TaSi2 (tantalum disilicide) (space group P6222) (C40 structure, (0001)[01-10] shear, all other stress components relaxed) was studied in DFT-r2SCAN, where its strain normal to the shear plane at 18.8% shear strain equals 1.9 %, its strain normal to the shear plane at 19.2% shear strain equals 1.9 %, its strain normal to the shear plane at 20.1% shear strain equals 1.9 % and its strain normal to the shear plane at 21% shear strain equals 2.0 %.
Within DFT-r2SCAN, Rh (rhodium metal) (space group Fm-3m) (fully relaxed (001)[110] shear deformation) is found to have a strain normal to the shear plane at 1.4% shear strain of 0.0 %, a strain normal to the shear plane at 3.5% shear strain of 0.2 %, a strain normal to the shear plane at 7% shear strain of 0.8 % and a strain normal to the shear plane at 10.5% shear strain of 1.7 %.
NbSi2 (space group P6222) (C40 structure, in shear on (0001) along [-12-10], other stresses relaxed) was studied in DFT-r2SCAN, where its strain normal to the shear plane at 21% shear strain equals 2.3 %, its strain normal to the shear plane at 21.4% shear strain equals 2.3 %, its strain normal to the shear plane at 21.9% shear strain equals 2.4 %, its strain normal to the shear plane at 22.3% shear strain equals 2.5 %, its strain normal to the shear plane at 22.8% shear strain equals 2.4 % and its strain normal to the shear plane at 24.5% shear strain equals 1.6 %.
ZrN (space group Fm-3m) (in biaxial tension in (111), equal strains in the plane, free along its normal) was studied in DFT-r2SCAN (remark: past the first instability in r2SCAN), where its through-thickness strain at 12% equibiaxial strain equals -8.1 %, its through-thickness strain at 14% equibiaxial strain equals -9.5 %, its through-thickness strain at 16% equibiaxial strain equals -11.4 %, its through-thickness strain at 17.2% equibiaxial strain equals -13.0 %, its through-thickness strain at 18% equibiaxial strain equals -14.0 % and its through-thickness strain at 19% equibiaxial strain equals -16.4 %.
PtAl2 (platinum dialuminide) (space group Fm-3m) (CaF2 prototype, biaxial strain εxx = εyy > 0 with σzz = 0, z normal to (111)) was studied in DFT-r2SCAN, where its through-thickness strain at 0.8% equibiaxial strain equals -0.8 %, its through-thickness strain at 2% equibiaxial strain equals -2.0 %, its through-thickness strain at 4% equibiaxial strain equals -3.7 % and its through-thickness strain at 6% equibiaxial strain equals -5.3 %.
Within DFT-r2SCAN, NbN (niobium nitride) (space group Fm-3m) (fully relaxed (001)[100] shear deformation) (remark: in r2SCAN the structure is unstable, or nearly so, even before it's strained) is found to have a strain normal to the shear plane at 1.4% shear strain of 0.0 %, a strain normal to the shear plane at 3.5% shear strain of 0.0 %, a strain normal to the shear plane at 7% shear strain of 0.0 %, a strain normal to the shear plane at 8.8% shear strain of 0.1 %, a strain normal to the shear plane at 10.5% shear strain of 0.1 % and a strain normal to the shear plane at 11% shear strain of 0.1 %.
An ordered alloy with P substituting for 1 of 16 Ge atoms in Ge (germanium) (space group Fd-3m) (F-43m Ge15P cell, zero net charge, (111)[11-2] shear deformation with all other strains free to relax) was studied in DFT-r2SCAN, where its strain normal to the shear plane at 1.4% shear strain equals 0.1 %, its strain normal to the shear plane at 3.5% shear strain equals 0.3 %, its strain normal to the shear plane at 7% shear strain equals 0.6 %, its strain normal to the shear plane at 10.5% shear strain equals 0.7 %, its strain normal to the shear plane at 14% shear strain equals 0.8 % and its strain normal to the shear plane at 17.5% shear strain equals 0.9 %.
Sn (tin) (space group I41/amd) (tI4 white-tin structure, shear on (110) along [001], others relaxed) was studied in DFT-r2SCAN, where its strain normal to the shear plane at 1.4% shear strain equals 0.0 %, its strain normal to the shear plane at 3.5% shear strain equals 0.1 % and its strain normal to the shear plane at 7% shear strain equals 0.2 %.
Ru (ruthenium) (space group P63/mmc) (fully relaxed (10-11)[-12-10] shear deformation) was studied in DFT-r2SCAN (remark: past the first instability in r2SCAN), where its strain normal to the shear plane at 14% shear strain equals 1.4 %, its strain normal to the shear plane at 17.5% shear strain equals 2.2 %, its strain normal to the shear plane at 18.8% shear strain equals 2.5 %, its strain normal to the shear plane at 21% shear strain equals 3.1 % and its strain normal to the shear plane at 24.5% shear strain equals 6.3 %.
Within DFT-r2SCAN, CaO (quicklime) (space group Fm-3m) (fully relaxed (110)[1-10] shear deformation) (remark: past the first instability in r2SCAN) is found to have a strain normal to the shear plane at 14% shear strain of 2.3 %, a strain normal to the shear plane at 17.5% shear strain of 3.5 %, a strain normal to the shear plane at 21% shear strain of 4.9 %, a strain normal to the shear plane at 24.5% shear strain of 6.4 %, a strain normal to the shear plane at 28% shear strain of 8.0 % and a strain normal to the shear plane at 31.5% shear strain of 9.6 %.
Within DFT-r2SCAN, IrAl3 (space group P63/mmc) (Na3As-type structure, in shear on (11-20) along [1-100], other stresses relaxed) is found to have a strain normal to the shear plane at 1.4% shear strain of 0.0 %, a strain normal to the shear plane at 3.5% shear strain of 0.0 %, a strain normal to the shear plane at 7% shear strain of 0.5 %, a strain normal to the shear plane at 10.5% shear strain of 1.5 %, a strain normal to the shear plane at 14% shear strain of 2.4 % and a strain normal to the shear plane at 17.5% shear strain of 3.2 %.
RhSi (space group P213) (B20 structure, in shear on (001) along [010], other stresses relaxed) was studied in DFT-r2SCAN, where its strain normal to the shear plane at 1.4% shear strain equals 0.0 %, its strain normal to the shear plane at 3.5% shear strain equals 0.1 %, its strain normal to the shear plane at 7% shear strain equals 0.5 %, its strain normal to the shear plane at 10.5% shear strain equals 1.1 %, its strain normal to the shear plane at 12.2% shear strain equals 1.5 % and its strain normal to the shear plane at 14% shear strain equals 2.0 %.
InP (indium phosphide) (space group P63mc) (wurtzite-type, sheared along [-12-10] on (10-10) with the remaining stresses relaxed to zero) was studied in DFT-r2SCAN, where its strain normal to the shear plane at 1.4% shear strain equals 0.0 %, its strain normal to the shear plane at 3.5% shear strain equals 0.1 %, its strain normal to the shear plane at 7% shear strain equals 0.4 %, its strain normal to the shear plane at 10.5% shear strain equals 0.8 %, its strain normal to the shear plane at 14% shear strain equals 1.4 % and its strain normal to the shear plane at 17.5% shear strain equals 2.0 %.
Within DFT-r2SCAN, an ordered alloy with Cd substituting for 1 of 8 Ga atoms in GaAs (gallium arsenide) (space group F-43m) (F-43m Ga7CdAs8 cell, zero net charge, (111)[11-2] shear deformation with all other strains free to relax) is found to have a strain normal to the shear plane at 1.4% shear strain of 0.0 %, a strain normal to the shear plane at 3.5% shear strain of -0.1 %, a strain normal to the shear plane at 7% shear strain of -0.1 %, a strain normal to the shear plane at 10.5% shear strain of -0.1 %, a strain normal to the shear plane at 14% shear strain of -0.2 % and a strain normal to the shear plane at 17.5% shear strain of -0.2 %.
Within DFT-r2SCAN, Ga2O3 (gallium(III) oxide) (space group R-3c) (corundum-type, under pure shear stress along [-1100] on (0001)) is found to have a strain normal to the shear plane at 1.4% shear strain of 0.0 %, a strain normal to the shear plane at 3.5% shear strain of 0.1 %, a strain normal to the shear plane at 7% shear strain of 0.3 %, a strain normal to the shear plane at 10.5% shear strain of 0.6 % and a strain normal to the shear plane at 14% shear strain of 1.2 %.
Within DFT-r2SCAN, CdS (space group P63mc) (wurtzite structure, in shear on (0001) along [2-1-10], other stresses relaxed) is found to have a strain normal to the shear plane at 21% shear strain of -0.1 %, a strain normal to the shear plane at 24.5% shear strain of -0.4 %, a strain normal to the shear plane at 28% shear strain of -0.7 %, a strain normal to the shear plane at 29.8% shear strain of -0.8 % and a strain normal to the shear plane at 31.5% shear strain of -1.1 %.
Within DFT-r2SCAN, SiC (silicon carbide) (space group F-43m) ((111) equi-biaxial tensile straining with free Poisson relaxation perpendicular to the plane) is found to have a through-thickness strain at 12% equibiaxial strain of -1.7 %, a through-thickness strain at 14% equibiaxial strain of -1.9 %, a through-thickness strain at 16% equibiaxial strain of -2.1 %, a through-thickness strain at 18% equibiaxial strain of -2.2 %, a through-thickness strain at 20% equibiaxial strain of -2.4 % and a through-thickness strain at 22% equibiaxial strain of -2.6 %.
MgAl2O4 (magnesium aluminate) (space group Fd-3m) (spinel structure, shear on (111) along [1-10], other stresses relaxed) was studied in DFT-r2SCAN (remark: past the first instability in r2SCAN), where its strain normal to the shear plane at 28% shear strain equals -0.2 %, its strain normal to the shear plane at 31.5% shear strain equals -0.1 %, its strain normal to the shear plane at 35% shear strain equals 0.3 %, its strain normal to the shear plane at 38.5% shear strain equals 0.9 %, its strain normal to the shear plane at 42% shear strain equals 1.6 % and its strain normal to the shear plane at 43.8% shear strain equals 2.1 %.
Within DFT-r2SCAN, MoSi2 (molybdenum disilicide) (space group P6222) (C40 structure, (0001)[01-10] shear, all other stress components relaxed) (remark: treated as a metal, though r2SCAN gives it a small gap) is found to have a strain normal to the shear plane at 1.4% shear strain of 0.0 %, a strain normal to the shear plane at 3.5% shear strain of 0.1 %, a strain normal to the shear plane at 7% shear strain of 0.3 %, a strain normal to the shear plane at 10.5% shear strain of 0.6 %, a strain normal to the shear plane at 14% shear strain of 1.1 % and a strain normal to the shear plane at 17.5% shear strain of 1.8 %.